Within r²SCAN, the (11-20) surface of KSrCO3F (P-6m2) (13.1 Å film) is found to have a mean nearest-neighbour (NN) spacing of 1.824 Å, a height difference between the highest and lowest nuclei in the film of 12.61 Å and a minimum distance between any two atoms of 1.261 Å.

Within GGA-PBEsol, a (110)-oriented surface of ScVAl2 (Pmmm) (9.1 Å slab) is found to have a mean nearest-neighbour (NN) spacing of 2.620 Å, a height difference between the highest and lowest nuclei in the film of 7.507 Å and a minimum distance between any two atoms of 2.422 Å.

Within r²SCAN, a (100)-oriented surface of body-centered tetragonal indium (13.4 Å slab) is found to have a mean nearest-neighbour (NN) spacing of 3.275 Å, a height difference between the highest and lowest nuclei in the film of 11.73 Å and a minimum distance between any two atoms of 3.263 Å.

A (100)-oriented surface of TiWO5 (Pmn21) (7.6 Å slab) was studied in GGA-PBE, where its mean nearest-neighbour (NN) spacing equals 1.778 Å, its height difference between the highest and lowest nuclei in the film equals 6.527 Å and its minimum distance between any two atoms equals 1.701 Å.

Within PBE+D3(BJ), a two-dimensional crystal of GaSbTe3 (R3m) (2-layer-thick film) is found to have a mean nearest-neighbour (NN) spacing of 2.894 Å, a thickness between the outermost atoms of 16.78 Å and a mean layer spacing of 9.750 Å.

A (11-20)-oriented surface of CdHgSTe (P3m1) (4.4 Å slab) was studied in GGA-PBEsol, where its mean nearest-neighbour (NN) spacing equals 2.521 Å, its height difference between the highest and lowest nuclei in the film equals 3.092 Å and its minimum distance between any two atoms equals 2.440 Å.

Within GGA-PBEsol, a (110)-oriented surface of VFe2Co (P4/mmm) (4.0 Å slab) (remark: doubtful) is found to have a mean nearest-neighbour (NN) spacing of 2.312 Å, a height difference between the highest and lowest nuclei in the film of 2.010 Å and a minimum distance between any two atoms of 2.297 Å.

A (110)-oriented surface of beta-cobalt (12.2 Å slab) was studied in GGA-PBE (remark: doubtful), where its mean nearest-neighbour (NN) spacing equals 2.380 Å, its height difference between the highest and lowest nuclei in the film equals 10.76 Å and its minimum distance between any two atoms equals 2.339 Å.

The (11-20) surface of NiZnGaBi (P3m1) (6.1 Å film) was studied in LDA, where its mean nearest-neighbour (NN) spacing equals 2.418 Å, its height difference between the highest and lowest nuclei in the film equals 4.778 Å and its minimum distance between any two atoms equals 2.313 Å.

Within GGA-PBEsol, the (10-10) surface of NbCrGe (P-62m) (5.8 Å film) (remark: doubtful) is found to have a mean nearest-neighbour (NN) spacing of 2.515 Å, a height difference between the highest and lowest nuclei in the film of 4.276 Å and a minimum distance between any two atoms of 2.356 Å.

A (010)-oriented surface of Cu3AlIn2O6 (C2/m) (14.2 Å slab) was studied in GGA-PBEsol, where its mean nearest-neighbour (NN) spacing equals 1.885 Å, its height difference between the highest and lowest nuclei in the film equals 12.45 Å and its minimum distance between any two atoms equals 1.810 Å.

A (100)-oriented surface of HfTiSi2 (Pmn21) (3.7 Å slab) was studied in GGA-PBEsol, where its mean nearest-neighbour (NN) spacing equals 2.511 Å, its height difference between the highest and lowest nuclei in the film equals 2.134 Å and its minimum distance between any two atoms equals 2.413 Å.

Within GGA-PBEsol, a (11-20)-oriented surface of Tl2VCS (P-6m2) (3.5 Å slab) is found to have a mean nearest-neighbour (NN) spacing of 2.282 Å, a height difference between the highest and lowest nuclei in the film of 2.074 Å and a minimum distance between any two atoms of 1.805 Å.

Within r²SCAN, the (010) surface of NbVO5 (Cm) (7.4 Å film) is found to have a mean nearest-neighbour (NN) spacing of 1.726 Å, a height difference between the highest and lowest nuclei in the film of 6.322 Å and a minimum distance between any two atoms of 1.594 Å.

A (100)-oriented surface of LiYAlSi2 (Imm2) (8.1 Å slab) was studied in GGA-PBE, where its mean nearest-neighbour (NN) spacing equals 2.607 Å, its height difference between the highest and lowest nuclei in the film equals 6.446 Å and its minimum distance between any two atoms equals 2.337 Å.

A (100)-oriented surface of LaRu2Si2 (I4/mmm) (8.4 Å slab) was studied in GGA-PBEsol, where its mean nearest-neighbour (NN) spacing equals 2.513 Å, its height difference between the highest and lowest nuclei in the film equals 6.392 Å and its minimum distance between any two atoms equals 2.345 Å.